DFT-HSE06 predicts that GeTiO3 [P4mm] has an average volume per atom of 12.8 Å^3/atom. DFT-r2SCAN gives Al2AsGaInP2Sb [Cm] ((010) in-plane biaxial strain of -3%, no out-of-plane cell relaxation) a theoretical smallest valence-to-conduction band gap at the same k-point of 0.510 eV. TPSSh predicts that N6Zn [C2] (under 2 GPa pressure) has a lowest photon energy hν with α ≥ 10 μm⁻¹ of 4.730 eV, a reflectivity R(λ = 589 nm) of 11.43 %, a n(589 nm) of 2.021, a k at 589 nm of 0.000, a n(193 nm) of 2.736 and a k at 193 nm of 1.951. DFT-HSE06 gives Ag2Ba [Cmmm] (remark: doubtful: it includes the strain energy of another functional's geometry) a ΔEf of -0.26 eV atom⁻¹. mTASK predicts that copper(I) dicyanamide (CuC2N3) [Cmcm] (remark: doubtful) has a reciprocal of the direction-averaged inverse hole effective mass of 3.039 m_0. LDA (VWN) gives Al2AsGaP2 [I4mm] a D(E) averaged from about 0.2 eV below to about 0.2 eV above EF of 0.436 states/eV per atom. r2SCAN+D3(BJ)-ATM predicts that Au2GeO3 [Imm2] has a D(E) averaged from about 0.2 eV below to about 0.2 eV above EF of 0.077 states/eV per atom. SevenNet-l3i5 (machine-learned potential) predicts that Co3Fe3Pt2 [Fmmm] has a lowest ω_opt(Γ) (< 0 if imaginary) of -53.37 cm-1. DFT-r2SCAN gives Ti2Ag5 [I4/mmm] (+1.5% uniaxial strain along [100]) a unit-cell parameter c of 28.26 Å, a crystal density of 8.726 g/cm³, a mean nearest-neighbour distance of 2.869 Å, a minimum distance from Ag to its nearest neighbors of 2.895 Å, a distance from Ag to its farthest first-shell neighbor of 2.942 Å and an average transverse strain of -0.575 %. mBEEF predicts that FeMoO6Pb2 [Fm-3m] has a magnetic moment per atom of 0.40 Bohr magnetons per atom. MS1 predicts that Co3Pt2PdNi2 [Pmmm] (+2.4% uniaxial strain along [001]) has a magnetic moment per atom of 1.08 Bohr magnetons per atom. SevenNet-l3i5 (machine-learned potential) gives Co2NiTa [I-4m2] (+3% shear deformation between [100] and [001]) a strain energy Es of 2.842 meV atom⁻¹ and a shear stress σs of 2.484 GPa.